Simulation summary

According to r2SCAN+SOC, the (100) surface of SrScSb [P4/nmm] (11.3 Å film) has a vacuum work function of 3.3 eV.

According to DFT-HSE06, the (110) surface plane of tetragonal Y₅PtZn₄ [P4/mmm] (10.0 Å film) has a vacuum work function of 3.4 eV.

According to BEEF-vdW, the (100) surface of ScGe2 [Cmcm] (5.8 Å film) has a vacuum work function of 4.2 eV.

At the DFT-r2SCAN level, the (110) surface plane of monoclinic CaMgAuIn [C2/m] (4.1 Å film) shows a vacuum work function of 3.0 eV.